Computed values

## triclinic NbBe2H9 (space group P1)
r2SCAN meta-GGA results
formation enthalpy: -0.04 eV/atom

## LaTaO4 (space group P2/c)
HSE06 hybrid DFT results
formation enthalpy: -3.36 eV/atom

## layered perovskite rubidium lanthanum tantalate
HSE06 hybrid DFT results
formation enthalpy: -3.04 eV/atom

## orthorhombic Li2NiPtO4 (space group Imma)
r2SCAN+U results
formation enthalpy: -1.46 eV/atom

## rhombohedral vanadium monoxide (space group R3m)
r2SCAN+U results
formation enthalpy: -2.07 eV/atom
experiment: VO (Fm-3m): formation enthalpy = -426.8 kJ/mol (298 K)

## rhombohedral Na7Fe6O13 (space group R-3)
r2SCAN+U results
formation enthalpy: -1.65 eV/atom

## rhombohedral CrSbO3 (space group R3m)
r2SCAN+U results
formation enthalpy: -1.81 eV/atom

## BaCaMn2Ge2 (space group P4/nmm)
r2SCAN meta-GGA results
formation enthalpy: -0.57 eV/atom

## Tl2Mn(H2P2O7)2(O2) (space group C2/m)
r2SCAN+U results
formation enthalpy: -1.82 eV/atom

## BaSrOSe (space group P4/nmm)
r2SCAN meta-GGA results
formation enthalpy: -2.61 eV/atom

## tetragonal URh2In (space group I4/mmm)
r2SCAN meta-GGA results
formation enthalpy: -0.59 eV/atom

## Li4YScSi4 (space group P4/mmm)
DFT (PBE) results
formation enthalpy: -0.45 eV/atom

## trigonal CsBiTeO6 (space group P312)
r2SCAN meta-GGA results
formation enthalpy: -1.21 eV/atom

## triclinic MnSbF8 (space group P-1)
r2SCAN+U+rVV10 results
formation enthalpy: -2.56 eV/atom

## monoclinic Hg2CdO2 (space group C2/m)
r2SCAN+rVV10 results
formation enthalpy: -0.70 eV/atom

## rhombohedral GaAl2CrO6 (space group R3)
r2SCAN+U results
formation enthalpy: -2.82 eV/atom

## hexagonal Sc2MgMo3 (space group P63/mmc)
DFT (PBE) results
formation enthalpy: 0.10 eV/atom

## monoclinic CaMg4ZnP4 (space group Pm)
r2SCAN+rVV10 results
formation enthalpy: -0.88 eV/atom

## tetragonal Mg2In5Ga (space group P4mm)
DFT (PBE) results
formation enthalpy: -0.04 eV/atom

## monoclinic MgSi2O3(SO4)2 (space group C2)
HSE06 hybrid DFT results
formation enthalpy: -2.17 eV/atom

## tetragonal VCrSi4 (space group P4/mmm)
r2SCAN meta-GGA results
formation enthalpy: -0.32 eV/atom

## monoclinic RhGeTe (space group P21/c)
r2SCAN meta-GGA results
formation enthalpy: -0.52 eV/atom

## tetragonal Fe4Co2Ni2C (space group I4/mmm)
r2SCAN meta-GGA results
formation enthalpy: 0.03 eV/atom

## hexagonal thallium(I) fluoride (space group P63/m)
r2SCAN+rVV10 results
formation enthalpy: -1.82 eV/atom
experiment: TlF (Pbcm): formation enthalpy = -324.6 kJ/mol (298 K)

## Li4GeSe4 (space group P-43m)
HSEsol results
formation enthalpy: -0.91 eV/atom

## monoclinic Ba3Ni2O4(PO4)2 (space group C2/m)
PBE0 results
formation enthalpy: -2.27 eV/atom

## HfZr3CN3 (space group Pm-3m)
r2SCAN meta-GGA results
formation enthalpy: -1.72 eV/atom

## rhombohedral BaNi2(AsO4)2 (space group R-3)
DFT (PBE) results
formation enthalpy: -1.43 eV/atom

## tetragonal BeInAlTe4 (space group I-4)
r2SCAN meta-GGA results
formation enthalpy: -0.49 eV/atom

## half-Heusler ScAuSn
r2SCAN meta-GGA results
formation enthalpy: -0.85 eV/atom

## cubic Dy4MoAl7 (space group F-43m)
r2SCAN meta-GGA results
formation enthalpy: -0.48 eV/atom

## monoclinic Co9O10 (space group P2)
r2SCAN+U results
formation enthalpy: -1.15 eV/atom